Calculated properties

triclinic RuMnBr₅ (No. 1) by r2SCAN+U+rVV10 → density 4.94 g/cc, formation energy ΔE_cp relative to the most competing phases 69 meV per atom
orthorhombic HgBrCl (No. 36) by r2SCAN+D4 → density 5.70 g/cc, formation energy ΔE_cp relative to the most competing phases 5 meV per atom [measured: HgBrCl (phase not stated): density = 5.72 g/cm³]
tetragonal SnMgRb₂Se₄ (No. 121) by r2SCAN+rVV10 → density 4.44 g/cc, formation energy ΔE_cp relative to the most competing phases -17 meV per atom, cohesive energy per atom 3.40 eV atom⁻¹
orthorhombic MoNpB₄ (No. 65) by DFT-r2SCAN → density 9.75 g/cc, cohesive energy per atom 6.36 eV atom⁻¹, density of states at the Fermi level 0.26 per eV per atom
cubic P₂O₅ (phosphorus pentoxide) (No. 199) by DFT-PBE → density 1.87 g/cc, formation energy ΔE_cp relative to the most competing phases 16 meV per atom, cohesive energy per atom 5.14 eV atom⁻¹ [measured: P4O10 (H-form, R3c): density = 2.3 g/cm³; P4O10 (phase not stated): cohesive energy = 1612.8 kcal/mol (298 K, crystalline, thermochemical)]
orthorhombic CsSH (cesium hydrosulfide) (No. 62) by DFT-r2SCAN → density 3.49 g/cc, formation energy ΔE_cp relative to the most competing phases -180 meV per atom, cohesive energy per atom 2.93 eV atom⁻¹
monoclinic BeHF (No. 12) by r2SCAN+rVV10 → density 1.60 g/cc, cohesive energy per atom 4.10 eV atom⁻¹
tetragonal Ag₅Li₇Se₆ (No. 115) by DFT-r2SCAN → density 5.05 g/cc, formation energy ΔE_cp relative to the most competing phases 17 meV per atom, cohesive energy per atom 3.13 eV atom⁻¹